Calculated properties

Crystal; Symmetry; System; Functional; Remark; Hf-177 isotropic HFCC [MHz]; Axial part (A∥ − A_iso)/2 of the ¹⁷⁷Hf hyperfine tensor [MHz]
monoclinic HfO₂; P2₁/c, No. 14; W-Ca pair (WHf–CaHf), charge -2, spin 1, about C1 symmetry, nucleus: Hf with 7 O at 1.97 to 2.30 Å, 3.39 Å from the atom with the most spin; r2SCAN on HSE06 geometries; "hardly checked against measurements for such a metal; the isotropic part lacks core polarization"; 3.26; 0.45